{"compound": "Sc4CP2", "space_group": "I4/mmm", "method": "GGA-PBEsol", "frequency of the lowest Γ-point optical mode (negative values denote imaginary frequencies) [1/cm]": 106.9}
{"compound": "ScHf3C2O2", "space_group": "P3m1, No. 156", "method": "MACE-MPA-0 (machine-learned potential)", "frequency of the lowest Γ-point optical mode (negative values denote imaginary frequencies) [1/cm]": 33.60}
{"compound": "Ga4BP5", "space_group": "I-4m2, No. 119", "method": "MACE-MPA-0 (machine-learned potential)", "frequency of the lowest Γ-point optical mode (negative values denote imaginary frequencies) [1/cm]": 73.42}
{"compound": "Ti2NiF9", "space_group": "P-3m1, No. 164", "method": "r²SCAN", "remark": "doubtful", "frequency of the lowest Γ-point optical mode (negative values denote imaginary frequencies) [1/cm]": -557.0}
{"compound": "CoFePtNi", "space_group": "P4mm", "method": "MACE-MPA-0 (machine-learned potential)", "frequency of the lowest Γ-point optical mode (negative values denote imaginary frequencies) [1/cm]": 125.8}
{"compound": "C3H20N4S10", "space_group": "Fmm2", "method": "rVV10", "frequency of the lowest Γ-point optical mode (negative values denote imaginary frequencies) [1/cm]": 19.22}
{"compound": "ScPtAg2", "space_group": "P4/mmm, No. 123", "method": "HSE", "frequency of the lowest Γ-point optical mode (negative values denote imaginary frequencies) [1/cm]": 76.06}
{"compound": "Ta3Re4Si", "space_group": "Pmmm, No. 47", "method": "PET-OMat-S (machine-learned potential)", "frequency of the lowest Γ-point optical mode (negative values denote imaginary frequencies) [1/cm]": 83.61}
{"compound": "Zr3NbCN3", "space_group": "Amm2", "method": "GGA-PBEsol", "frequency of the lowest Γ-point optical mode (negative values denote imaginary frequencies) [1/cm]": 128.0}
{"compound": "LaMnTiGe2", "space_group": "I-4m2, No. 119", "method": "MACE-MPA-0 (machine-learned potential)", "frequency of the lowest Γ-point optical mode (negative values denote imaginary frequencies) [1/cm]": 107.0}
{"compound": "CO2 (carbon dioxide)", "space_group": "P42/mnm, No. 136", "method": "LDA", "frequency of the lowest Γ-point optical mode (negative values denote imaginary frequencies) [1/cm]": 121.1}
{"compound": "Ti2In", "space_group": "Cmcm", "method": "r²SCAN", "frequency of the lowest Γ-point optical mode (negative values denote imaginary frequencies) [1/cm]": 29.12}
{"compound": "Pt5Cu3", "space_group": "Cmmm, No. 65", "method": "MACE-MPA-0 (machine-learned potential)", "frequency of the lowest Γ-point optical mode (negative values denote imaginary frequencies) [1/cm]": 59.89}
{"compound": "OsPt6Ni", "space_group": "P4/mmm, No. 123", "method": "PET-OMat-S (machine-learned potential)", "frequency of the lowest Γ-point optical mode (negative values denote imaginary frequencies) [1/cm]": 80.58}
{"compound": "Mg4Au3Pb", "space_group": "R-3m, No. 166", "method": "PET-OMAD-S (machine-learned potential)", "frequency of the lowest Γ-point optical mode (negative values denote imaginary frequencies) [1/cm]": 33.22}
{"compound": "FrAg2CuSe2", "space_group": "C2/m, No. 12", "method": "PET-MAD-S 1.6 (machine-learned potential)", "remark": "doubtful: it relaxed to a cell whose proportions differ from the given one's by over 8%", "frequency of the lowest Γ-point optical mode (negative values denote imaginary frequencies) [1/cm]": 41.28}
{"compound": "SrGa2P2", "space_group": "P63/mmc", "method": "GGA-PBEsol", "frequency of the lowest Γ-point optical mode (negative values denote imaginary frequencies) [1/cm]": 49.66, "reflectance at 589 nm [%]": 41.79, "589 nm refractive index": 4.529, "optical extinction coefficient at a wavelength of 589 nm": 0.744, "193 nm refractive index": 0.998, "optical extinction coefficient at a wavelength of 193 nm": 2.376}
{"compound": "Sc2Pb3Ge", "space_group": "Pm", "method": "PET-OMat-S (machine-learned potential)", "frequency of the lowest Γ-point optical mode (negative values denote imaginary frequencies) [1/cm]": 36.39}
{"compound": "ZrNb2SiC4", "space_group": "P3m1, No. 156", "method": "MACE-MPA-0 (machine-learned potential)", "frequency of the lowest Γ-point optical mode (negative values denote imaginary frequencies) [1/cm]": 66.05}
{"compound": "Sr2In2Se5", "space_group": "Ima2, No. 46", "method": "SevenNet-0 (machine-learned potential)", "frequency of the lowest Γ-point optical mode (negative values denote imaginary frequencies) [1/cm]": 33.41}
{"compound": "HfMo2", "space_group": "Fd-3m", "method": "PET-OMat-S (machine-learned potential)", "frequency of the lowest Γ-point optical mode (negative values denote imaginary frequencies) [1/cm]": 136.8}
{"compound": "BaTi2HfO6", "space_group": "P4/mmm, No. 123", "method": "SevenNet-0 (machine-learned potential)", "frequency of the lowest Γ-point optical mode (negative values denote imaginary frequencies) [1/cm]": -183.7}
{"compound": "Y2ScAlO6", "space_group": "R-3, No. 148", "method": "GGA-PBEsol", "frequency of the lowest Γ-point optical mode (negative values denote imaginary frequencies) [1/cm]": 119.6, "one-third of the trace of the high-frequency dielectric tensor": 4.508, "long-wavelength index of refraction (isotropic average)": 2.123, "birefringence (n_e − n_o)": -0.130}
{"compound": "GeH3Br", "space_group": "Cmc21, No. 36", "method": "rVV10", "frequency of the lowest Γ-point optical mode (negative values denote imaginary frequencies) [1/cm]": 43.39}